Simulation summary

| crystal | symmetry | theory | remark | mean electron effective mass [electron masses] |
|---|---|---|---|---|
| Sc2S2BrI | No. 25 | r²SCAN+D3(BJ) | doubtful | 1.84 |
| CsMgBeI5 | No. 1 | PBEsol | - | 0.32 |
| BaSnBiTaO6 | No. 8 | r²SCAN | - | 0.69 |
| Li2BaCaSbAs | No. 12 | SCAN+rVV10 | doubtful | 0.42 |
| RbPbH2 | No. 5 | LDA | - | 0.33 |
| Ca2AlGaNb2O10 | C2 | r²SCAN+D3(BJ) | - | 1.06 |
| Cs2SnBr4I2 | I4/mmm | PBEsol | - | 0.28 |
| BaGa2S2Se2 | No. 66 | PBEsol | - | 0.42 |
| SnHf4O9 | C2 | HSE06 | - | 1.66 |
| KCoTe2 | No. 160 | r²SCAN+rVV10 | doubtful | 0.35 |
| CsBa2O6At | No. 148 | r²SCAN | - | 0.77 |
| Ga2Al2N3P | No. 35 | r²SCAN | - | 0.25 |
| K2GeCl6 | No. 87 | r²SCAN | - | 0.55 |
| Cd4SSeTe2 | No. 38 | SCAN | - | 0.08 |
| NaInSeTe | No. 160 | SG4 | - | 0.12 |
| MgZnGe2As4 | No. 7 | optB88-vdW | - | 0.04 |